Simulation summary

At the HSE06 hybrid DFT level, a tantalum dopant on a barium site (Ta_Ba) in tetragonal barium titanium oxide (remark: the perfect host is probably unstable at 0 K; this charge state isn't settled) shows a distance from the Ta atom to its nearest neighbour, O (charge +3) of 1.89 Å, a displacement of the Ta atom from the lattice site (charge +3) of 0.98 Å, a distance from the Ta atom to its nearest neighbour, O (charge +2) of 1.91 Å and a displacement of the Ta atom from the lattice site (charge +2) of 0.99 Å.

According to DD-r2SCAN, a vacancy of O next to interstitial H in β-Ga2O3 [C2/m] (on the O site with 4 Ga neighbours at a mean 2.01 Å, net spin 0 μB at charge +3 and 1 μB at charge +2, in a metastable form at charge +2) (remark: one charge is never the lowest (negative U); the pair isn't bound at some charges; the host also self-traps holes; from an extrapolated curve; such barriers missed their lab check, and real ones can be far lower) has a Marcus capture barrier (hole capture at charge +2) of 2.28 eV.

At the r2SCAN on HSE06 geometries level, a vacancy–vacancy defect pair (Vac_Hf–Vac_O) in ordered Hf0.5Zr0.5O2 [Pc] (polar orthorhombic phase, Hf and Zr in alternate (001) planes, charge -3, spin 1/2, on the O site with 2 Hf and 1 Zr at a mean 2.11 Å, about C1 symmetry, nucleus: Hf with 6 O at 2.02 to 2.23 Å, 3.54 Å from the atom with the most spin) shows a net spin on the atom (in its Voronoi cell) of 0.202 electrons.

According to scalar-relativistic LDA, a free pair of neutral indium and osmium atoms (b = 0 trajectory on the lowest electronic state found, as a function of relative translational energy) (remark: not checked against measurements) has a distance of closest approach (at 300 eV) of 0.984 Å, a distance of closest approach (at 1000 eV) of 0.743 Å and a distance of closest approach (at 3000 eV) of 0.548 Å.

At the rev-vdW-DF2 level, VF5 sublimation (chain structure, space group Pnma, 8 formula units per primitive cell) (remark: this method missed its lab check on differences between like compounds; this functional's sublimation energies depend on the pseudopotentials) shows a static sublimation energy (no vibrations) of 40.5 kJ/mol and a sublimation enthalpy at 298 K (estimated as the static energy minus 2RT) of 35.5 kJ/mol.

According to PBEsol ΔSCF on r2SCAN geometries, a boron dopant on a hafnium site (B_Hf) in monoclinic hafnium dioxide (charge -1, atom: O with 1 B at 1.36 Å and 2 Hf at 2.15 to 2.23 Å, 1.4 Å from the defect) (remark: such values missed their lab check) has a core-level O 1s binding-energy shift (relative to the same site in the perfect crystal) of 1.06 eV and a core-level O 1s binding-energy shift (relative to the mean over O's sites in the perfect crystal) of 0.82 eV.

At the rev-vdW-DF2 level, the SeMoS/SMoSe bilayer of Janus MoSSe in the AbA BcB configuration (stacking listed bottom to top, anions in uppercase) (remark: not checked against measurements) shows a calculated band gap of 0.9 eV.

At the transition-state theory on HSE06-D3(BJ)//r2SCAN+rVV10 level, the reaction GeH4(g) → GeH3* + H* (dissociative adsorption) at the two atoms of one dimer (bare Ge and bare Ge) on clean Si(001)-2×1 (2.36 nm² cell) (remark: r2SCAN+rVV10 missed its lab check on barriers) shows a log10 of the rate constant of crossing the barrier in s⁻¹ (from the adsorbed state, 800 °C) of 9.3 and a log10 of the rate constant of crossing the barrier in s⁻¹ (from the adsorbed state, 1000 °C) of 9.8.

According to a collision-limit estimate on ωB97M-V//PBE0-D3(BJ), the gas-phase reaction Ag(iPr-fmd) → Ag + iPr-fmd (iPr-fmd: N,N'-diisopropylformamidinato) (remark: not checked against measurements) has a log10 of an upper bound on the high-pressure rate constant in s⁻¹ (200 °C) of -6.3, a log10 of an upper bound on the high-pressure rate constant in s⁻¹ (300 °C) of -2.2 and a log10 of an upper bound on the high-pressure rate constant in s⁻¹ (400 °C) of 0.7.

At the rev-vdW-DF2//r2SCAN+rVV10 level, the reaction O-[C5H13O2Si]* + MoCl5 → O-MoCl4* + [C5H13O2Si]Cl at a full inhibitor layer of trimethoxy(propyl)silane (bound by Si(nPr)(OMe)3 + H* → SiC5H13O2* + CH4O; 1.8 per nm²) on TiN(111), with a full layer of O in the places of the next N, and H on one O in three (1.62 nm² cell) (remark: not checked against measurements) shows a transition-state energy (relative to the separated reactants) of 0.93 eV, a reaction energy (from the separated reactants to the adsorbed products) of -0.06 eV and a reaction energy (from the separated reactants to the separated products) of 0.04 eV.

At the r2SCAN-D4//ωB97X-D3(BJ) level, gaseous IrOCl2⁺ (singlet, cation of: dichlorooxoiridium) shows an electronic energy of the triplet relative to the singlet of 0.08 eV.

According to scalar-relativistic r2SCAN, an isolated pair of neutral Li and As atoms (lowest electronic state found, head-on collision, by centre-of-mass energy) (remark: not checked against measurements) has a distance of closest approach (at 1 eV) of 1.676 Å, a distance of closest approach (at 3 eV) of 1.517 Å, a distance of closest approach (at 10 eV) of 1.209 Å, a distance of closest approach (at 30 eV) of 0.915 Å, a distance of closest approach (at 100 eV) of 0.659 Å and a distance of closest approach (at 300 eV) of 0.4577 Å.

At the LAK level, Cu2HfIn [Fm-3m] (remark: not checked against measurements) shows a product ρλ of resistivity and mean free path (constant mean free path) of 12.6 ×10⁻¹⁶ Ω m².

At the r2SCAN meta-GGA level, diffusion of interstitial bromine in cubic diamond (carbon) (path: the lowest for long-range travel, charge +1) (remark: this method missed its lab check) shows a migration volume (positive if pressure raises the barrier) of 0.2 Å³, a slope of the migration barrier with tensile biaxial strain in the (001) plane (minimum over orientations) of -45 meV/%, a slope of the migration barrier with tensile biaxial strain in the (001) plane (maximum over orientations) of 7 meV/%, a slope of the migration barrier with tensile strain under uniaxial stress along [110] (minimum over orientations) of -278 meV/% and a slope of the migration barrier with tensile strain under uniaxial stress along [110] (maximum over orientations) of 285 meV/%.

According to a collision-limit estimate on ωB97M(2)//PBE0-D3(BJ), the gas-phase reaction GaMe2(iBu) → GaMe2 + iBu (remark: not checked against measurements) has a log10 of an upper bound on the high-pressure rate constant in s⁻¹ (200 °C) of -14.7, a log10 of an upper bound on the high-pressure rate constant in s⁻¹ (300 °C) of -8.7 and a log10 of an upper bound on the high-pressure rate constant in s⁻¹ (400 °C) of -4.5.

At the r2SCAN meta-GGA level, an extra Sb atom in organosilicate glass (SiCOH) with CH2 as a quarter of its bridges (in charge state 0, mean value across supercells) (remark: the glass is a bond-switching model) shows a Bader charge of Sb (at the start of migration) of 0.73 e, a net spin moment (at the start of migration) of 1 μB, a distance from Sb to its nearest atom (at the start of migration) of 1.72 Å and a strain energy of the glass (at the start of migration) of 4.65 eV.